First-principles data

amorphous Ga-Zn oxide (Ga:Zn = 5:1), O atom (bonded to 2 Ga and 1 Zn; 3.14 Å from the defect) at an O vacancy holding one H (charge +1; as H on metal; the missing O was bonded to 3 Ga; nearest metals Ga at 1.8 Å, Ga at 1.8 Å, Ga at 2.0 Å, Zn at 2.9 Å and Ga at 3.0 Å)
functional: DFT-r2SCAN
remark: such values missed their lab check; a learned potential made the glass
NQCC C_Q for ¹⁷O: 5.76 MHz
η (EFG): 0.25